DFT results

Ca₂CdI₆ (No. 12) was studied in r²SCAN+D3(BJ), where its average distance between I and its 3 nearest neighbours equals 3.088 Å.

Ga₃Al₂As₃P₂ (No. 8) ([001]–[010] shear strain: +2.25%) was studied in evGW0@r²SCAN, where its theoretical minimum direct band gap equals 2.087 eV.

Within PBEsol+DMFT, Sr₂MnZnO₂Se₂ (No. 8) is found to have a theoretical energy band gap of 2.1 eV.

Ag10InSn (C2/m) (-1.5% biaxial strain in the (001) plane) was studied in DFT (LDA), where its DOS near E_F (about ±0.4 eV) equals 0.292 states/eV per atom.